With PBE+D3(BJ), we obtain for SeS [P2] a directional harmonic mean hole mass ⟨1/m_h*⟩⁻¹ of 0.559 m0.
Calculations on a sheet of SnPt2S2Se4 [C2] (1 layer) with DFT (PBEsol) yield a directional harmonic mean hole mass ⟨1/m_h*⟩⁻¹ of 0.954 m0.
With DFT (PBE), we obtain for rhombohedral AgHf2N3 [R-3m, no. 166] a directional harmonic mean hole mass ⟨1/m_h*⟩⁻¹ of 1.796 m0.
Calculations on monoclinic ordered In0.4Ga0.4Al0.2As0.6P0.4 [Cm, no. 8] with r2SCAN meta-GGA yield a directional harmonic mean hole mass ⟨1/m_h*⟩⁻¹ of 0.185 m0.
With DFT (PBE), we obtain for monoclinic ordered Ga0.5Sc0.5AlBN3 [Cm, no. 8] a directional harmonic mean hole mass ⟨1/m_h*⟩⁻¹ of 1.315 m0 and a frequency of the highest optical mode at Γ in the computed cell of 1002 cm^-1.
Calculations on monoclinic K8SnPbI12 [P2/m, no. 10] with DFT (PBEsol) yield a directional harmonic mean hole mass ⟨1/m_h*⟩⁻¹ of 1.934 m0 and a mixing energy relative to K4PbI6 and K4SnI6 in the Pbam structure of 0.053 meV atom⁻¹.
With DFT (PBE), we obtain for monoclinic ordered Hf0.5Zr0.5Ge0.5Si1.5N4 [Pm, no. 6] (remark: doubtful) a directional harmonic mean hole mass ⟨1/m_h*⟩⁻¹ of 1.439 m0.
With r2SCAN meta-GGA, we obtain for trigonal ordered Sc0.5Al0.5BN2 [P3m1, no. 156] a directional harmonic mean hole mass ⟨1/m_h*⟩⁻¹ of 0.819 m0.